Simulation summary

Crystal & Space group & Case & Theory & Result \\
\hline
wurtzite AlN & P63mc & B on Al's site next to Hf on Al's site, charge 0, spin 1/2, about C1 symmetry, nucleus: N with 1 B at 1.58 Å, 2 Al at 1.94 to 1.95 Å and 1 Hf at 2.09 Å, 2.09 Å from the atom with the most spin & HSE06 & ¹⁴N isotropic hyperfine coupling constant 18.2 MHz; ¹⁴N anisotropic hyperfine constant b (A∥ = a + 2b) 1.77 MHz; ¹⁴N NQCC -1.61 MHz; asymmetry of the EFG tensor 0.37; atomic spin population (Voronoi partitioning) 0.061 electrons; s-projected spin magnetization within the atom's PAW sphere 0.006 electrons \\
h-BN & P63/mmc & Mg on B's site, at the measured lattice, charge +1, spin 1, about C3v symmetry, nucleus: N with 2 B at 1.43 Å and 1 Mg at 1.99 Å, with the most spin, mean of 3 alike & HSE06 & ¹⁴N isotropic hyperfine coupling constant 23.9 MHz; ¹⁴N anisotropic hyperfine constant b (A∥ = a + 2b) 14.1 MHz; ¹⁴N NQCC 2.92 MHz; asymmetry of the EFG tensor 0.48; atomic spin population (Voronoi partitioning) 0.544 electrons; s-projected spin magnetization within the atom's PAW sphere 0.024 electrons \\
gallium nitride (GaN) & - & Be_Ga-Al_Ga pair, charge 0, spin 1/2, about Cs symmetry, nucleus: N with 1 Al at 1.89 Å and 2 Ga at 1.94 Å, with the most spin & PBEsol on HSE06 geometries & ¹⁴N isotropic hyperfine coupling constant 16.4 MHz; ¹⁴N anisotropic hyperfine constant b (A∥ = a + 2b) 25.0 MHz; ¹⁴N NQCC 2.83 MHz; atomic spin population (Voronoi partitioning) 0.550 electrons \\